DFT results

A sheet of YHSe2 in P21/m (1 layer) was studied in HSE06+D3, where its height between the outermost atoms equals 6.702 Å, its lattice constant a equals 4.152 Å and its lattice constant b equals 5.605 Å. Within HSE, a neutral V_Zr center (next to 1 S, 4 Se and 1 Te) in a sheet of Zr3S2Se3Te (periodic cell with 27 atoms) is found to have a height between the outermost atoms of 3.520 Å, a mean outward shift of the defect site's first shell of neighbours of -0.298 Å and a largest shift of a host atom of 2.291 Å. A neutral B_Se center in a sheet of boron monoselenide (periodic cell with 36 atoms) was studied in r²SCAN, where its height between the outermost atoms equals 3.558 Å, its mean outward shift of the defect site's first shell of neighbours equals -0.160 Å and its largest shift of a host atom equals 0.168 Å. A neutral V_Sb center in a sheet of SbTeCl (periodic cell with 36 atoms) was studied in r²SCAN, where its height between the outermost atoms equals 3.846 Å, its mean outward shift of the defect site's first shell of neighbours equals -0.119 Å and its largest shift of a host atom equals 0.931 Å. An As_P center in a sheet of NaAlP2Se6 (doped with 25% arsenic) was studied in HSE, where its height between the outermost atoms equals 3.485 Å, its mean distance from the doped site to its 4 nearest neighbours equals 2.325 Å and its change in area per atom equals 1.019 %. Within r²SCAN, a neutral V_Cr center in a sheet of Cr2PdTe6 (periodic cell with 36 atoms) is found to have a height between the outermost atoms of 3.753 Å, a mean outward shift of the defect site's first shell of neighbours of -0.048 Å and a largest shift of a host atom of 0.761 Å. A two-dimensional crystal of PH4I in P4/nmm (2 monolayers) was studied in HSE06+D3, where its height between the outermost atoms equals 9.222 Å and its mean spacing of the layers equals 4.556 Å. A two-dimensional crystal of H3CdSI3 in P1 (1-layer-thick film) was studied in HSE06+D3, where its height between the outermost atoms equals 3.369 Å, its lattice constant a equals 4.544 Å and its lattice constant b equals 8.847 Å. An I_Se center (site 3 of 3) in a sheet of VPtSe3Te (doped with 16.7% iodine) was studied in r²SCAN, where its height between the outermost atoms equals 3.364 Å, its mean distance from the doped site to its 3 nearest neighbours equals 2.915 Å and its change in area per atom equals 2.385 %. Within r²SCAN, a P_Se center (site 3 of 4) in a sheet of VPtSe4 (doped with 6.25% phosphorus) is found to have a height between the outermost atoms of 3.404 Å, a mean distance from the doped site to its 3 nearest neighbours of 2.355 Å and a change in area per atom of -0.518 %. Within r²SCAN+D3(BJ), a two-dimensional crystal of ThOHCl in R-3m (3 monolayers) is found to have a height between the outermost atoms of 27.35 Å and a mean spacing of the layers of 10.07 Å. A neutral Ga_In center in a sheet of InGa3Se3S (periodic cell with 32 atoms) was studied in r²SCAN, where its height between the outermost atoms equals 5.087 Å, its mean outward shift of the defect site's first shell of neighbours equals -0.160 Å and its largest shift of a host atom equals 0.175 Å. A neutral Se vacancy (site 2 of 4) in a sheet of Hf2TiSe4Te2 (27-atom cell) was studied in r²SCAN, where its height between the outermost atoms equals 3.505 Å, its mean outward shift of the defect site's first shell of neighbours equals 0.332 Å and its largest shift of a host atom equals 0.358 Å. Within GGA-PBEsol, In substituting for Pd in a sheet of PdGeS3 (1 in 4) (remark: doubtful: the cells may differ in a second way, such as a distortion that only some of them made, so their differences needn't come from the stated change) is found to have a height between the outermost atoms of 8.291 Å and a change in area per atom of 1.505 %. A neutral V_H center (6-fold site) in a sheet of LaH2Cl (periodic cell with 72 atoms) was studied in r²SCAN, where its height between the outermost atoms equals 7.117 Å, its mean outward shift of the defect site's first shell of neighbours equals -0.023 Å and its largest shift of a host atom equals 0.060 Å. A neutral V_Se center in a sheet of Sn3S4Se2 (periodic cell with 36 atoms) was studied in r²SCAN, where its height between the outermost atoms equals 3.181 Å, its mean outward shift of the defect site's first shell of neighbours equals 0.256 Å and its largest shift of a host atom equals 0.260 Å.